Simulation summary

formula; space group; system; functional; remark; result
α-bismuth tantalate; -; -; DFT (r2SCAN); -; r2SCAN electronic dielectric constant 5.41
W₇Ta; P4/mmm; -; DFT (r2SCAN); -; "⟨ε_2^inter⟩ (λ = 800–2500 nm) 27.5; average C_abs/V of a small sphere in water (λ = 700–1350 nm) 4.6 μm² per μm³; average C_abs/V of a small sphere in water (λ = 400–700 nm) 11.3 μm² per μm³"
Ba3Nb4O12; Im-3m; -; r2SCAN with the coupling to phonons; -; r2SCAN electronic specific heat coefficient γ, including any spin-orbit correction 10.89 mJ/(mol K²)
CoSc₂(312); I4/mcm; -; DFT (r2SCAN); -; work function φ 2.96 eV
Ga₃NiHf₂; R3̄m; -; DFT-PBEsol; -; ρ(300 K) 34.7 μΩ·cm
TaTe5; Cmcm; -; rev-vdW-DF2; -; E_form -0.14 eV/atom
FeMgCaNaSi₄O₁₂; C2; -; r2SCAN+U; -; net magnetization 0.00 μ_B/atom
NdTl₅S₄; C2/m; -; HSEsol; 4f levels left out; "calculated smallest direct band-gap energy E_g,dir 1.82 eV; calculated E_g (with SOC) 0.88 eV"
FeB-type zirconium monogermanide; -; start: r²SCAN; G0W0 from r2SCAN; -; "quasiparticle renormalization factor Z at E_F from G₀W₀ on top of r²SCAN 0.73; G0W0 band narrowing at the Fermi level (r2SCAN starting point) 0.00 %; G0W0 occupied bandwidth (r2SCAN starting point) 5.68 eV"
TlCaPO4·6H2O; Pmn21; -; r2SCAN+rVV10; -; E_form -1.50 eV/atom
ScSbTe3; Pnma; -; r2SCAN+rVV10; -; "calculated density 5.60 g/cc; energy relative to competing phases 23 meV/atom; atomization energy per atom 3.64 eV/atom"
Ba8Bi10O27; R-3; -; DFT (r2SCAN); -; bulk elastic modulus 102 GPa
B3 beryllium telluride; -; temperature: 300, mass of: Be, mass: 84.0; Boltzmann equation in the hybrid HSE06, with Be's mass set to 84; -; "relative coherence contribution to the lattice thermal conductivity at 300 K (BTE, HSE06, mass of one element modified) 0.00 %; four-phonon scattering fraction for heat-carrying phonons at 300 K (BTE, HSE06, one element's mass changed) 10.0 %; median mean free path for heat conduction at 300 K from the phonon Boltzmann equation with HSE06 and a modified mass for one element 106.7 nm; a-axis lattice thermal conductivity at 300 K (BTE, HSE06, atomic mass of one element modified) 34.11 W/m·K; BTE-calculated LTC along the b axis at 300 K using the HSE06 hybrid functional with one element assigned a different mass 34.11 W/m·K; κ_ph parallel to c at 300 K from the Peierls–Boltzmann equation at the HSE06 level, with one element assigned a different mass 34.11 W/m·K"
RbOH·H₂O; Cmc2₁; -; hybrid DFT (HSE06); -; calculated E_gap 6.11 eV
NbCrO₅; P4/n; -; r2SCAN+U+rVV10; -; "calculated density 4.20 g/cc; energy relative to competing phases 104 meV/atom; DOS at the Fermi level 0.30 per eV per atom"
Zn2SeS; P-4m2; temperature: 300; Boltzmann equation in PBEsol; -; "average lattice thermal conductivity at 300 K from the Boltzmann transport equation (PBEsol) 18.93 W/m·K; PBEsol Boltzmann-transport lattice thermal conductivity κ_l along the lowest-κ direction at 300 K 17.77 W/m·K; lattice thermal conductivity anisotropy κ_max/κ_min at 300 K (PBEsol, BTE) 1.10; PBEsol-BTE average phonon linewidth normalized by frequency at 300 K 1.38 %; relative contribution of phonon coherences to the lattice thermal conductivity at 300 K (BTE, PBEsol) 0.37 %"
LuAgSe2; P212121; -; DFT (r2SCAN); -; "lattice thermal conductivity along the a axis at 300 K from the Boltzmann transport equation with r2SCAN 0.87 W/m·K; b-axis κ_l at T = 300 K obtained by solving the BTE with the r²SCAN functional 0.76 W/m·K; κ_L along c at 300 K (r2SCAN-BTE) 0.87 W/m·K; phonon MFP at 50% of cumulative κ_L at 300 K from the Boltzmann transport equation with r2SCAN 25.7 nm; mean κ_lat at 300 K with no phonon–isotope scattering (r2SCAN phonon BTE) 0.84 W/m·K; τ_4ph⁻¹/τ_tot⁻¹ for heat-carrying modes (r2SCAN-BTE, T = 300 K) 17.8 %"
In₃CdLi₄(211); Im3̄m; -; r2SCAN+rVV10; -; work function φ 3.69 eV
orthorhombic beryllium silicon nitride(110); -; -; DFT (r2SCAN); -; surface energy γ 2.44 J/m2
barium digermanate; Cmce; temperature: 300, mass of: Ba, mass: 40.0; Boltzmann equation in r2SCAN, with Ba's mass set to 40; -; "share of κ_lat due to interband phonon tunnelling at 300 K (r2SCAN, Boltzmann equation, mass substitution on one element) 6.88 %; Γ_4ph/Γ_total of heat-carrying phonons at 300 K (r2SCAN, BTE, mass of one element changed) 4.5 %; mean free path Λ_50 at which the normalized cumulative κ_lat reaches 0.5 (r²SCAN BTE, one element's mass modified, T = 300 K) 25.3 nm; lattice thermal conductivity along the a axis at 300 K from the Boltzmann transport equation in r2SCAN with the atomic mass of one element changed 7.65 W/m·K; κ_L along b at 300 K (r2SCAN, phonon BTE, modified mass for one element) 6.79 W/m·K; lattice thermal conductivity along the c axis at 300 K (BTE, r2SCAN, one element's mass modified) 2.73 W/m·K"
AlScCO; P6₃mc; start: r²SCAN; G0W0 from r2SCAN; -; "lowest direct E_g^QP (G0W0 from r2SCAN) 3.76 eV; G₀W₀/r²SCAN gap difference E_g(direct) − E_g(fundamental) 1.19 eV"
ZnIn2SnP4; I-4; -; DFT (r2SCAN); -; "electronic contribution to the dielectric constant 10.15; lowest zone-center optical phonon frequency 76 1/cm; highest Γ-point phonon frequency including LO–TO splitting 354 1/cm; largest principal static dielectric constant 12.86"
ZrCd₂O₄; C2/m; -; hybrid DFT (HSE06); -; calculated E_gap 3.40 eV
KBaGa; Cmcm; -; DFT (r2SCAN); -; mean atomic volume 50.7 Å³/atom